With HSE06 hybrid DFT, we obtain for K2Ag2CaCl6 (space group C2/m) a theoretical energy band gap of 4.4 eV.

With r2SCAN meta-GGA, we obtain for orthorhombic CsSr2GaO4 (cesium strontium gallium oxide) (space group #63) a theoretical energy band gap of 3.0 eV.

With HSE06 hybrid DFT, we obtain for rhombohedral Sb16S3 (space group #166) a theoretical energy band gap of 0.0 eV.

With HSE06 hybrid DFT, we obtain for Li3FeV(PO4)2F2 (space group P-1) a theoretical energy band gap of 2.0 eV.

With r2SCAN meta-GGA, we obtain for Mn2Pd3In (space group Cmmm) a theoretical energy band gap of 0.0 eV.

With HSE06 hybrid DFT, we obtain for monoclinic C8H12MgN2O8 (space group #14) a theoretical energy band gap of 5.7 eV.

Calculations on orthorhombic FrAgUSe3 (francium silver uranium selenide) (space group #63) with HSE06 hybrid DFT yield a theoretical energy band gap of 2.1 eV.

With r2SCAN meta-GGA, we obtain for orthorhombic MoSi (molybdenum silicide) (space group #62) a theoretical energy band gap of 0.0 eV.

Calculations on tetragonal Sr2FeHfO6 (strontium iron hafnium oxide) (space group #123) with r²SCAN+U yield a theoretical energy band gap of 0.0 eV.

With r²SCAN+rVV10, we obtain for Np2I8Br (space group P1) a theoretical energy band gap of 0.3 eV.

Calculations on tetragonal Nb-V-W compound Nb5VW2 (space group #139) with r2SCAN meta-GGA yield a theoretical energy band gap of 0.0 eV.

Calculations on CaNi4Sn (space group F-43m) with r2SCAN meta-GGA yield a theoretical energy band gap of 0.0 eV.

Calculations on monoclinic Ce3Pu2TaN6 (cerium plutonium tantalum nitride) (space group #12) with HSE06 hybrid DFT yield a theoretical energy band gap of 0.0 eV.

Calculations on orthorhombic Gd2(CN2)NI (space group #65) with HSE06 hybrid DFT yield a theoretical energy band gap of 2.6 eV.

Calculations on rock-salt CaO with GW (G0W0 from r²SCAN) yield a theoretical energy band gap of 6.5 eV. As measured, CaO (Fm-3m) has a band gap of 7.0 eV.

Calculations on monoclinic C16H6N4O4 (space group #4) with HSE06 hybrid DFT yield a theoretical energy band gap of 1.9 eV.